When SrAlInSnO6 in R3 (under biaxial strain of -2% in the (11-20) plane) is calculated with DFT (PBEsol), the volume per atom is 13.9 Å³/atom.
When Ba3SrGa4Si4 in P-6m2 ([0001] axis strained uniaxially by -0.75%) is calculated with DFT (PBEsol), the volume per atom is 25.1 Å³/atom.